Computed values

peroxide defect formed by hole self-trapping (charge state +2) in amorphous In-Ga-Zn-O (In:Ga:Zn = 1:1:2), on atoms within a few Å of an O site at the VBM, initially bonded to Ga (1.84 Å), Zn (1.91 Å) and Zn (1.97 Å) by HISS (remark: a learned potential made the glass; not checked against measurements, and a related check on crystals missed; a single hole may be bound too weakly; one site in one model) -> U_eff -1.01 eV